Computed values

1. rhombohedral FePt<sub>2</sub>Ni<sub>2</sub> in R3m: GGA-PBEsol volume 12.8 Å³/atom
2. trigonal ordered In<sub>0.5</sub>Al<sub>0.5</sub>N in P3m1: r2SCAN meta-GGA volume 12.9 Å³/atom